Computed values

## amorphous GeS2, one He atom, at one cell's lowest site, centred 3.34 Å from the nearest atom of the undisturbed glass, closest contact He to Ge 3.36 Å
PBE0-D3(BJ) on r2SCAN+rVV10 geometries results
remark: not checked against measurements; a learned potential made the glass
solution energy (from the free gas, negative if bound): -0.03 eV

## O-doped Σ9 (221)[1-10] symmetric tilt grain boundary in fcc Rh, interstitial, 1.15 solute atoms per nm²
PBEsol + Landauer transport results
remark: the same calculation in r2SCAN missed its lab check on pure metals' clean boundaries; may not be converged
specific resistance added to the clean boundary's: 0.028 fΩ m²
specific resistance: 0.436 fΩ m²
mean electron reflection probability: 49.5 %
Landauer conductance per area: 1.135 ×10¹⁵ S/m²

## trivalent Si center back-bonded to two Si atoms and one O atom near the Si(001)/SiO2 interface, 1.2 Å into the Si from interface 1, total charge 0, reaction: Si-H → H in one of that atom's back bonds
HISS + transition-state theory with a kT/h prefactor results
remark: one path at one site in one model; the same calculation in HSE06 missed its lab check
log10 of the zero-point-corrected forward rate per second (at 125 °C): -15.3
log10 of the zero-point-corrected forward rate per second (at 400 °C): -3.6

## third transition state in the aqueous cleavage of the Si-N bond of Si(CH3)(NH2)2-NHSiH3 (a cluster model of SiCN) by HF with H3O⁺, 3 further explicit waters, etchant at 1 mol/L, its parts already together, associative path; at this point: H transfer
ωB97M-V/SMD//B3LYP-D4 results
Si-N Wiberg bond order (bond to the leaving group): 0.64
intrinsic atomic orbital charge on the central Si: 1.71 e
intrinsic atomic orbital charge on the leaving N: -1.06 e

## interstitial hydrogen in amorphous gallium zinc oxide (Ga:Zn = 2:1), mean over samples
HSE06 (relaxed in HSE06) results
remark: a learned potential made the glass; the activation energy is too high, to judge by measurements
long-range migration barrier from the deepest site (charge +1): 1.33 eV

## the reaction Al(CH3)2ClI* + TaI4* → Ta(CH3)I4* + Al(CH3)ClI* on Al-terminated Al3Ta(110)
r2SCAN+rVV10//rev-vdW-DF2 results
remark: this method puts whole depositions too far uphill
reaction energy (each species adsorbed separately): 0.35 eV

## C located at the Σ5 (001) twist grain boundary of bcc Mo, one solute atom per 0.99 nm²
DFT (r2SCAN) results
remark: only its sign was checked against measurements
Rice-Wang change in the work of separation per solute atom (negative if embrittling) (solute left where the cleavage finds it): 0.23 eV
change in the work of separation per area (solute left where the cleavage finds it): 0.04 J/m²

## tetragonal (P42/nmc) Hf0.5Zr0.5O2 with Ca on 6.25% of the cation sites and compensating vacancies on 3.12% of the O sites, clamped to the polar phase's (001) plane at -2% biaxial strain, in its own lowest orientation, one quasi-random Hf15Zr15Ca2O62 cell
DFT-PBEsol results
remark: not checked against measurements; the tetragonal cell is distorted, and is tetragonal only on average
calculated band gap (counting any defect levels): 3.85 eV

## dissociation of gaseous B2(OH)4 into two B(OH)2 fragments, parent molecule: tetrahydroxydiboron
PBE0-D3(BJ)//ωB97X-D3(BJ) results
remark: not checked against measurements
bond dissociation energy at 0 K: 4.21 eV

## amorphous InGaZnO_x (In/Ga/Zn molar ratio 1/3/2), O atom (of a hydroxyl; neighbours Zn at 2.03 Å (which has 5 O), In at 2.11 Å (6 O), Zn at 2.23 Å (6 O); H at 0.967 Å; 0.97 Å from the defect) at interstitial H (charge +1; as a hydroxyl; nearest metals Zn at 2.4 Å, In at 2.4 Å, Zn at 2.5 Å, Zn at 2.7 Å and Zn at 2.7 Å)
LAK ΔSCF on r2SCAN geometries results
remark: a learned potential made the glass; without the cell's charged background, about 0.2 eV higher per unit of positive charge
core-level O 1s binding-energy shift (relative to its element's mean in the defect-free film): 1.54 eV

## Hf0.5Zr0.5O2 in the tetragonal P42/nmc structure with Ga replacing 6.25% of the cations, charge-balanced by vacancies on 1.56% of the O sites, clamped to the polar phase's (001) plane at -3% biaxial strain, in its own lowest orientation, one quasi-random Hf15Zr15Ga2O63 cell
HSE06 on r2SCAN+rVV10 geometries results
remark: not checked against measurements
highest filled level relative to the polar Pca21 film's (aligned at the anions): -0.14 eV
lowest empty level relative to the polar Pca21 film's (aligned at the anions): 0.25 eV

## B(CO)⁻ formation by electron attachment to gas-phase BH(CO) with loss of a neutral hydrogen atom
CCSD(T)//ωB97X-D3(BJ) results
remark: not checked against measurements
thermochemical threshold energy at 0 K: 2.57 eV